| Crystal | Symmetry | Theory | Remark | Highest Γ-point phonon frequency [cm-1] |
|---|---|---|---|---|
| LiBiO₂ | Ibam, no. 72 | r²SCAN+rVV10 | has imaginary modes; without LO-TO splitting | 676 |
| Bi₂AuF₁₂ | P1̄, no. 2 | r²SCAN+rVV10 | without LO-TO splitting | 594 |